Calculated properties

| Crystal | Space group | System | Theory | Remark | Result |
|---|---|---|---|---|---|
| BaLaAuTe3 | Cmcm | holes | HSE06 with spin–orbit coupling | - | Seebeck coefficient at 600 K and a carrier concentration of 1e+18 cm⁻³ 501 uV/K; Seebeck coefficient at 600 K and a carrier concentration of 1e+19 cm⁻³ 309 uV/K; Seebeck coefficient at 600 K and a carrier concentration of 1e+20 cm⁻³ 154 uV/K; Seebeck coefficient at 600 K and a carrier concentration of 1e+21 cm⁻³ 45 uV/K |
| HfS<sub>2</sub> (hafnium sulfide) | R-3m, #166 | negative charge carriers (e⁻) | r2SCAN with spin–orbit coupling | The undoped crystal's own electrons and holes change the coefficient by 10 μV/K or more up to 10¹⁸ per cm³ at 900 K, and the second set's often at heavier doping and lower temperature too. Those values hang on the gap, and on giving electrons and holes the same relaxation time. r2SCAN usually makes a gap too narrow. HSE06 gives these bands a gap of 1.80 eV | Seebeck coefficient at 600 K and a carrier concentration of 1e+18 cm⁻³ -664 uV/K; Seebeck coefficient at 600 K and a carrier concentration of 1e+19 cm⁻³ -466 uV/K; Seebeck coefficient at 600 K and a carrier concentration of 1e+20 cm⁻³ -272 uV/K; Seebeck coefficient at 600 K and a carrier concentration of 1e+21 cm⁻³ -106 uV/K |
| Cd4ZnTe5 | R3m | holes | HSE06 with spin–orbit coupling | - | Seebeck coefficient at 600 K and a carrier concentration of 1e+18 cm⁻³ 539 uV/K; Seebeck coefficient at 600 K and a carrier concentration of 1e+19 cm⁻³ 344 uV/K; Seebeck coefficient at 600 K and a carrier concentration of 1e+20 cm⁻³ 168 uV/K; Seebeck coefficient at 600 K and a carrier concentration of 1e+21 cm⁻³ 57 uV/K |
| r-BN | - | p-type transport | HSE06 with spin–orbit coupling | - | Seebeck coefficient at 600 K and a carrier concentration of 1e+18 cm⁻³ 755 uV/K; Seebeck coefficient at 600 K and a carrier concentration of 1e+19 cm⁻³ 557 uV/K; Seebeck coefficient at 600 K and a carrier concentration of 1e+20 cm⁻³ 359 uV/K; Seebeck coefficient at 600 K and a carrier concentration of 1e+21 cm⁻³ 163 uV/K |
| SnGeS2 | Pmc21 | holes | HSE06 with spin–orbit coupling | - | Seebeck coefficient at 600 K and a carrier concentration of 1e+18 cm⁻³ 529 uV/K; Seebeck coefficient at 600 K and a carrier concentration of 1e+19 cm⁻³ 335 uV/K; Seebeck coefficient at 600 K and a carrier concentration of 1e+20 cm⁻³ 178 uV/K; Seebeck coefficient at 600 K and a carrier concentration of 1e+21 cm⁻³ 105 uV/K |
| AsPO4 | Pnma | electrons | r2SCAN with spin–orbit coupling | - | Seebeck coefficient at 600 K and a carrier concentration of 1e+18 cm⁻³ -726 uV/K; Seebeck coefficient at 600 K and a carrier concentration of 1e+19 cm⁻³ -528 uV/K; Seebeck coefficient at 600 K and a carrier concentration of 1e+20 cm⁻³ -330 uV/K; Seebeck coefficient at 600 K and a carrier concentration of 1e+21 cm⁻³ -142 uV/K |
| CuScSb<sub>2</sub>S<sub>5</sub> | Cmc2<sub>1</sub>, #36 | p-type transport | r2SCAN with spin–orbit coupling | The undoped crystal's own electrons and holes change the coefficient by 10 μV/K or more up to 10¹⁸ per cm³ at 900 K, and the second set's often at heavier doping and lower temperature too. Those values hang on the gap, and on giving electrons and holes the same relaxation time. r2SCAN usually makes a gap too narrow. HSE06 gives these bands a gap of 1.53 eV | Seebeck coefficient at 600 K and a carrier concentration of 1e+18 cm⁻³ 640 uV/K; Seebeck coefficient at 600 K and a carrier concentration of 1e+19 cm⁻³ 442 uV/K; Seebeck coefficient at 600 K and a carrier concentration of 1e+20 cm⁻³ 249 uV/K; Seebeck coefficient at 600 K and a carrier concentration of 1e+21 cm⁻³ 94 uV/K |
| Ca<sub>2</sub>GaGeN | P2<sub>1</sub>/m, #11 | p-type transport | r2SCAN with spin–orbit coupling | The undoped crystal's own electrons and holes change the coefficient by 10 μV/K or more up to 10¹⁹ per cm³ at 300 K, up to 10¹⁹ at 600 K and up to 10²⁰ at 900 K, and the second set's often at heavier doping and lower temperature too. Those values hang on the gap, and on giving electrons and holes the same relaxation time. r2SCAN usually makes a gap too narrow. HSE06 gives these bands a gap of 0.42 eV | Seebeck coefficient at 600 K and a carrier concentration of 1e+18 cm⁻³ 94 uV/K; Seebeck coefficient at 600 K and a carrier concentration of 1e+19 cm⁻³ 124 uV/K; Seebeck coefficient at 600 K and a carrier concentration of 1e+20 cm⁻³ 128 uV/K |
| La<sub>6</sub>WO<sub>12</sub> (lanthanum tungsten oxide) | R-3, #148 | p-type transport | HSE06 with spin–orbit coupling | The holes are so heavy that they may hop rather than move in bands, which the calculation assumes | Seebeck coefficient at 600 K and a carrier concentration of 1e+18 cm⁻³ 827 uV/K; Seebeck coefficient at 600 K and a carrier concentration of 1e+19 cm⁻³ 628 uV/K; Seebeck coefficient at 600 K and a carrier concentration of 1e+20 cm⁻³ 430 uV/K; Seebeck coefficient at 600 K and a carrier concentration of 1e+21 cm⁻³ 230 uV/K |
| BaAl<sub>4</sub>S<sub>7</sub> (barium aluminum sulfide) | Pmn2<sub>1</sub>, #31 | negative charge carriers (e⁻) | r2SCAN with spin–orbit coupling | - | Seebeck coefficient at 600 K and a carrier concentration of 1e+18 cm⁻³ -548 uV/K; Seebeck coefficient at 600 K and a carrier concentration of 1e+19 cm⁻³ -352 uV/K; Seebeck coefficient at 600 K and a carrier concentration of 1e+20 cm⁻³ -178 uV/K; Seebeck coefficient at 600 K and a carrier concentration of 1e+21 cm⁻³ -81 uV/K |
| KBe<sub>2</sub>(BO<sub>3</sub>)F<sub>2</sub> | R32, #155 | negative charge carriers (e⁻) | r2SCAN with spin–orbit coupling | - | Seebeck coefficient at 600 K and a carrier concentration of 1e+18 cm⁻³ -515 uV/K; Seebeck coefficient at 600 K and a carrier concentration of 1e+19 cm⁻³ -319 uV/K; Seebeck coefficient at 600 K and a carrier concentration of 1e+20 cm⁻³ -140 uV/K |
| GaNbO4 | P2/c | electrons | HSE06 with spin–orbit coupling | - | Seebeck coefficient at 600 K and a carrier concentration of 1e+18 cm⁻³ -695 uV/K; Seebeck coefficient at 600 K and a carrier concentration of 1e+19 cm⁻³ -497 uV/K; Seebeck coefficient at 600 K and a carrier concentration of 1e+20 cm⁻³ -305 uV/K; Seebeck coefficient at 600 K and a carrier concentration of 1e+21 cm⁻³ -149 uV/K |
| chalcopyrite LiInSe<sub>2</sub> | - | p-type transport | r2SCAN with spin–orbit coupling | - | Seebeck coefficient at 600 K and a carrier concentration of 1e+18 cm⁻³ 648 uV/K; Seebeck coefficient at 600 K and a carrier concentration of 1e+19 cm⁻³ 451 uV/K; Seebeck coefficient at 600 K and a carrier concentration of 1e+20 cm⁻³ 262 uV/K; Seebeck coefficient at 600 K and a carrier concentration of 1e+21 cm⁻³ 109 uV/K |
| SrYAgTe<sub>2</sub>Se | Cmcm, #63 | negative charge carriers (e⁻) | HSE06 with spin–orbit coupling | - | Seebeck coefficient at 600 K and a carrier concentration of 1e+18 cm⁻³ -519 uV/K; Seebeck coefficient at 600 K and a carrier concentration of 1e+19 cm⁻³ -323 uV/K; Seebeck coefficient at 600 K and a carrier concentration of 1e+20 cm⁻³ -148 uV/K; Seebeck coefficient at 600 K and a carrier concentration of 1e+21 cm⁻³ -49 uV/K |
| Nb<sub>2</sub>Co<sub>2</sub>InSb (niobium cobalt indium antimonide) | I-42d, #122 | p-type transport | HSE06 with spin–orbit coupling | - | Seebeck coefficient at 600 K and a carrier concentration of 1e+18 cm⁻³ 550 uV/K; Seebeck coefficient at 600 K and a carrier concentration of 1e+19 cm⁻³ 356 uV/K; Seebeck coefficient at 600 K and a carrier concentration of 1e+20 cm⁻³ 191 uV/K; Seebeck coefficient at 600 K and a carrier concentration of 1e+21 cm⁻³ 76 uV/K |
| ordered W<sub>0.5</sub>Mo<sub>0.5</sub>S<sub>2</sub> | P-3m1, #164 | p-type transport | HSE06 with spin–orbit coupling | - | Seebeck coefficient at 600 K and a carrier concentration of 1e+18 cm⁻³ 524 uV/K; Seebeck coefficient at 600 K and a carrier concentration of 1e+19 cm⁻³ 326 uV/K; Seebeck coefficient at 600 K and a carrier concentration of 1e+20 cm⁻³ 144 uV/K; Seebeck coefficient at 600 K and a carrier concentration of 1e+21 cm⁻³ 60 uV/K |
| ordered GaSb<sub>0.5</sub>P<sub>0.5</sub> | P-4m2, #115 | p-type transport | r2SCAN with spin–orbit coupling | The undoped crystal's own electrons and holes change the coefficient by 10 μV/K or more up to 10¹⁸ per cm³ at 600 K and up to 10¹⁹ at 900 K, and the second set's often at heavier doping and lower temperature too. Those values, of which some even have their sign reversed, hang on the gap, and on giving electrons and holes the same relaxation time. r2SCAN usually makes a gap too narrow. HSE06 gives these bands a gap of 0.68 eV | Seebeck coefficient at 600 K and a carrier concentration of 1e+18 cm⁻³ 361 uV/K; Seebeck coefficient at 600 K and a carrier concentration of 1e+19 cm⁻³ 279 uV/K; Seebeck coefficient at 600 K and a carrier concentration of 1e+20 cm⁻³ 149 uV/K |
| LT-Mg<sub>2</sub>NiH<sub>4</sub> | - | p-type transport | r2SCAN with spin–orbit coupling | - | Seebeck coefficient at 600 K and a carrier concentration of 1e+18 cm⁻³ 768 uV/K; Seebeck coefficient at 600 K and a carrier concentration of 1e+19 cm⁻³ 570 uV/K; Seebeck coefficient at 600 K and a carrier concentration of 1e+20 cm⁻³ 372 uV/K; Seebeck coefficient at 600 K and a carrier concentration of 1e+21 cm⁻³ 181 uV/K |
| Ag<sub>3</sub>VO<sub>4</sub> (silver vanadium oxide) | C2/c, #15 | p-type transport | r2SCAN with spin–orbit coupling | The undoped crystal's own electrons and holes change the coefficient by 10 μV/K or more up to 10¹⁸ per cm³ at 900 K, and the second set's often at heavier doping and lower temperature too. Those values hang on the gap, and on giving electrons and holes the same relaxation time. r2SCAN usually makes a gap too narrow. HSE06 gives these bands a gap of 2.03 eV | Seebeck coefficient at 600 K and a carrier concentration of 1e+18 cm⁻³ 706 uV/K; Seebeck coefficient at 600 K and a carrier concentration of 1e+19 cm⁻³ 508 uV/K; Seebeck coefficient at 600 K and a carrier concentration of 1e+20 cm⁻³ 312 uV/K; Seebeck coefficient at 600 K and a carrier concentration of 1e+21 cm⁻³ 128 uV/K |
| GaS (gallium sulfide) | R-3m, #166 | negative charge carriers (e⁻) | r2SCAN with spin–orbit coupling | - | Seebeck coefficient at 600 K and a carrier concentration of 1e+18 cm⁻³ -654 uV/K; Seebeck coefficient at 600 K and a carrier concentration of 1e+19 cm⁻³ -456 uV/K; Seebeck coefficient at 600 K and a carrier concentration of 1e+20 cm⁻³ -263 uV/K; Seebeck coefficient at 600 K and a carrier concentration of 1e+21 cm⁻³ -101 uV/K |
| Lu<sub>2</sub>Si<sub>2</sub>O<sub>7</sub> | P4<sub>3</sub>2<sub>1</sub>2, #96 | negative charge carriers (e⁻) | r2SCAN with spin–orbit coupling | - | Seebeck coefficient at 600 K and a carrier concentration of 1e+18 cm⁻³ -491 uV/K; Seebeck coefficient at 600 K and a carrier concentration of 1e+19 cm⁻³ -296 uV/K; Seebeck coefficient at 600 K and a carrier concentration of 1e+20 cm⁻³ -123 uV/K; Seebeck coefficient at 600 K and a carrier concentration of 1e+21 cm⁻³ -41 uV/K |
| Li<sub>8</sub>CeO<sub>6</sub> (lithium cerium oxide) | R-3, #148 | p-type transport | r2SCAN with spin–orbit coupling | - | Seebeck coefficient at 600 K and a carrier concentration of 1e+18 cm⁻³ 809 uV/K; Seebeck coefficient at 600 K and a carrier concentration of 1e+19 cm⁻³ 611 uV/K; Seebeck coefficient at 600 K and a carrier concentration of 1e+20 cm⁻³ 412 uV/K; Seebeck coefficient at 600 K and a carrier concentration of 1e+21 cm⁻³ 214 uV/K |
| ScInSe<sub>2</sub> (scandium indium selenide) | R-3m, #166 | p-type transport | r2SCAN with spin–orbit coupling | The undoped crystal's own electrons and holes change the coefficient by 10 μV/K or more up to 10¹⁹ per cm³ at 600 K and up to 10¹⁹ at 900 K, and the second set's often at heavier doping and lower temperature too. Those values hang on the gap, and on giving electrons and holes the same relaxation time. r2SCAN usually makes a gap too narrow. HSE06 gives these bands a gap of 0.44 eV | Seebeck coefficient at 600 K and a carrier concentration of 1e+18 cm⁻³ 135 uV/K; Seebeck coefficient at 600 K and a carrier concentration of 1e+19 cm⁻³ 175 uV/K; Seebeck coefficient at 600 K and a carrier concentration of 1e+20 cm⁻³ 74 uV/K |
| MgS2O6F2 | P-3 | electrons | r2SCAN with spin–orbit coupling | - | Seebeck coefficient at 600 K and a carrier concentration of 1e+18 cm⁻³ -518 uV/K; Seebeck coefficient at 600 K and a carrier concentration of 1e+19 cm⁻³ -322 uV/K; Seebeck coefficient at 600 K and a carrier concentration of 1e+20 cm⁻³ -142 uV/K |
| BaMgH<sub>4</sub> (barium magnesium hydride) | Cmcm, #63 | p-type transport | r2SCAN with spin–orbit coupling | - | Seebeck coefficient at 600 K and a carrier concentration of 1e+18 cm⁻³ 519 uV/K; Seebeck coefficient at 600 K and a carrier concentration of 1e+19 cm⁻³ 323 uV/K; Seebeck coefficient at 600 K and a carrier concentration of 1e+20 cm⁻³ 145 uV/K; Seebeck coefficient at 600 K and a carrier concentration of 1e+21 cm⁻³ 45 uV/K |
| Tl<sub>2</sub>WO<sub>4</sub> (thallium tungsten oxide) | P-3m1, #164 | negative charge carriers (e⁻) | r2SCAN with spin–orbit coupling | - | Seebeck coefficient at 600 K and a carrier concentration of 1e+18 cm⁻³ -723 uV/K; Seebeck coefficient at 600 K and a carrier concentration of 1e+19 cm⁻³ -525 uV/K; Seebeck coefficient at 600 K and a carrier concentration of 1e+20 cm⁻³ -326 uV/K; Seebeck coefficient at 600 K and a carrier concentration of 1e+21 cm⁻³ -129 uV/K |
| Ba<sub>2</sub>CaO<sub>3</sub> (barium calcium oxide) | P-3m1, #164 | negative charge carriers (e⁻) | r2SCAN with spin–orbit coupling | - | Seebeck coefficient at 600 K and a carrier concentration of 1e+18 cm⁻³ -613 uV/K; Seebeck coefficient at 600 K and a carrier concentration of 1e+19 cm⁻³ -416 uV/K; Seebeck coefficient at 600 K and a carrier concentration of 1e+20 cm⁻³ -224 uV/K; Seebeck coefficient at 600 K and a carrier concentration of 1e+21 cm⁻³ -73 uV/K |
| MgAl<sub>2</sub>Si<sub>6</sub>O<sub>16</sub> | P1, #1 | negative charge carriers (e⁻) | HSE06 with spin–orbit coupling | - | Seebeck coefficient at 600 K and a carrier concentration of 1e+18 cm⁻³ -501 uV/K; Seebeck coefficient at 600 K and a carrier concentration of 1e+19 cm⁻³ -306 uV/K; Seebeck coefficient at 600 K and a carrier concentration of 1e+20 cm⁻³ -130 uV/K |
| HP-clinoenstatite MgSiO<sub>3</sub> | - | negative charge carriers (e⁻) | r2SCAN with spin–orbit coupling | - | Seebeck coefficient at 600 K and a carrier concentration of 1e+18 cm⁻³ -474 uV/K; Seebeck coefficient at 600 K and a carrier concentration of 1e+19 cm⁻³ -279 uV/K; Seebeck coefficient at 600 K and a carrier concentration of 1e+20 cm⁻³ -110 uV/K |
| ordered Mg<sub>0.5</sub>Zn<sub>0.5</sub>Se | R3m, #160 | p-type transport | r2SCAN with spin–orbit coupling | - | Seebeck coefficient at 600 K and a carrier concentration of 1e+18 cm⁻³ 645 uV/K; Seebeck coefficient at 600 K and a carrier concentration of 1e+19 cm⁻³ 448 uV/K; Seebeck coefficient at 600 K and a carrier concentration of 1e+20 cm⁻³ 258 uV/K; Seebeck coefficient at 600 K and a carrier concentration of 1e+21 cm⁻³ 108 uV/K |
| half-Heusler ScAuSn | - | p-type transport | r2SCAN with spin–orbit coupling | The undoped crystal's own electrons and holes change the coefficient by 10 μV/K or more up to 10¹⁹ per cm³ at 300 K, up to 10²⁰ at 600 K and up to 10²⁰ at 900 K, and the second set's often at heavier doping and lower temperature too. Those values, of which some even have their sign reversed, hang on the gap, and on giving electrons and holes the same relaxation time. r2SCAN usually makes a gap too narrow. HSE06 gives these bands a gap of 0.17 eV | Seebeck coefficient at 600 K and a carrier concentration of 1e+18 cm⁻³ -23 uV/K; Seebeck coefficient at 600 K and a carrier concentration of 1e+19 cm⁻³ 4 uV/K; Seebeck coefficient at 600 K and a carrier concentration of 1e+20 cm⁻³ 138 uV/K; Seebeck coefficient at 600 K and a carrier concentration of 1e+21 cm⁻³ 61 uV/K |
| BaTeO<sub>3</sub> | P2<sub>1</sub>/m, #11 | p-type transport | HSE06 with spin–orbit coupling | - | Seebeck coefficient at 600 K and a carrier concentration of 1e+18 cm⁻³ 751 uV/K; Seebeck coefficient at 600 K and a carrier concentration of 1e+19 cm⁻³ 553 uV/K; Seebeck coefficient at 600 K and a carrier concentration of 1e+20 cm⁻³ 354 uV/K; Seebeck coefficient at 600 K and a carrier concentration of 1e+21 cm⁻³ 154 uV/K |